| Compound | Symmetry | Case | Method | Remark | Result |
|---|---|---|---|---|---|
| bare ruthenium(0001) | - | H2 adsorbed on a full inhibitor layer of trimethoxy(propyl)silane (bound by Si(nPr)(OMe)3 → SiC6H15O3* + ½ H2; 1.9 per nm²), lateral cell area 1.57 nm², under 10 Pa of gas | transition-state theory on rev-vdW-DF2//r2SCAN+rVV10 | r2SCAN+rVV10 missed its lab check on layers' densities and losses; the adsorbed molecule has a nearly broken bond; the reference surface relaxed to a lower form | lg θeq for molecular adsorption at 250 °C, with no reactions considered -8.2 |
| cubic Ir | Fm-3m, cubic | freestanding 0.68 nm thick membrane with (110) surface orientation, made, 5 ML thick | PBEsol on rescaled r2SCAN geometries | functionals differ widely on its moments | density of states at the Fermi level 1.76 states/(eV atom) |